Computed values

Task: estimate the one-shot HSE06 on r2SCAN+rVV10 orbitals and geometries result for a Pca2_1 ZrO2 (010) slab in vacuum (6 cation layers) (polar along c, each face carrying 4 H2O per 27 Å² surface cell) (remark: the same calculation in r2SCAN+rVV10 missed its lab check).
Answer: surface energy σ (mean of both faces, relative to the crystal and free H2O at 0 K) -0.60 J/m² and adsorption energy per H2O relative to the bare film (negative if favorable) -0.981 eV

Task: estimate the r2SCAN+rVV10 result for (La, Al) co-substituted perovskite SrTiO3 (1 La on Sr sites and 1 Al on Ti sites per 4 formula units) (film orientation: (001), in-plane lattice: clamped to SrRuO3, space group: P1, configuration: lowest in energy found) (remark: not checked against measurements; for one orientation of the dopants).
Answer: O weight at the valence band maximum (VBM) 0.97 and Ti contribution to the conduction band minimum 0.95

Q: What does GGA-PBEsol give for a suspended (100)-oriented film, 1.21 nm in thickness, of cubic cobalt metal (Co) (Fm-3m) (7-atomic-layer-thick film)?
A: The maximum atomic magnetic moment is 1.81 Bohr magnetons, the lowest site magnetic moment (largest moment taken as positive) is 1.58 Bohr magnetons and the sum of local magnetic moments per 7-atom cell is 11.62 Bohr magnetons.

Task: estimate the transition-state theory on rev-vdW-DF2//r2SCAN+rVV10 result for the reaction O-H* + SnCl4 → O-SnCl3* + HCl on methylated amorphous SiO2 (a model of SiOCH), with 2.8 Si-CH3 and 1.4 OH per nm² (1.45 nm² cell, gas at 10 Pa) (remark: not checked against measurements; one patch of a glass that a learned potential made; the slab may have a lower form).
Answer: activation energy from the local Arrhenius slope for gaseous product desorption at 250 °C 0.21 eV and log10 of the rate coefficient for desorption of the gaseous product in s⁻¹ at 250 °C 12.4

Q: What does HSE06 on r2SCAN+rVV10 geometries give for a freestanding (11-20)-oriented film of wurtzite ZnO (P63mc, 3 cation layers thick) (uncovered surfaces) (remark: not checked against measurements; the k-mesh can miss a band edge)?
A: The χ (bulk CBM, two-surface average) is 4.14 eV.

Task: estimate the r²SCAN result for cubic copper (Cu) (Fm-3m) (uniaxial tension along [100] superimposed on a constant hydrostatic tensile stress of 2 GPa, other stress components relaxed, stress and strain relative to the hydrostatic state) (remark: past the first instability in r2SCAN).
Answer: bond length d of the most stretched Cu–Cu pair at a tensile strain of 37.5% 2.986 Å, bond length d of the most stretched Cu–Cu pair at a tensile strain of 40% 3.022 Å and bond length d of the most stretched Cu–Cu pair at a tensile strain of 42.5% 3.058 Å

Q: What does ωB97M-V//ωB97X-D3(BJ) give for the dissociation of Si(SiH3)Cl⁻ into Si(SiH3) and Cl⁻ in the gas phase (remark: not checked against measurements)?
A: The E_diss at 0 K is 2.38 eV.

Task: estimate the HSE result for the vacancy–C complex (V_Si–C_Si) in zinc-blende SiGe (ordered alloy, total magnetic moment 1 μB for q = -1 and 0 μB for q = -2) (remark: the spin is unsure; the same atoms are lower as another defect).
Answer: (-1/-2) thermodynamic transition level above the valence band edge 0.72 eV and (-1/-2) thermodynamic transition level below the conduction band edge 0.37 eV

Task: estimate the RPBE//rev-vdW-DF2 result for CNH2* → CNH* + H* on the Si/Ti-terminated C54-TiSi2(131) surface (lattice parameters a < b < c) (remark: not checked against measurements).
Answer: energy change of the surface reaction, each species adsorbed on its own 0.33 eV

Q: What does rev-vdW-DF2 give for the reaction CCCHCHCC* → CHCHCC* + C2* on Mo(321) (remark: not checked against measurements)?
A: The energy change of the surface reaction, each species adsorbed on its own is -0.43 eV.

Q: What does optB88-vdW//rev-vdW-DF2 give for the dissociation of adsorbed NH into adsorbed H and N on NH-covered Ir(111) (precoverage 5.8 nm⁻²) (in-plane cell area 1.03 nm²) (remark: not checked against measurements)?
A: The energy change of the surface reaction, each species adsorbed on its own is 0.01 eV.

Q: What does a collision-limit estimate on r2SCAN-D4//PBE0-D3(BJ) give for the gas-phase reaction GaMe3(NH2Me) → GaMe3 + MeNH2 (remark: not checked against measurements)?
A: The upper limit of log10 k∞ (k∞ in s⁻¹) at 200 °C is 9.2, the upper limit of log10 k∞ (k∞ in s⁻¹) at 300 °C is 10.7 and the upper limit of log10 k∞ (k∞ in s⁻¹) at 400 °C is 11.7.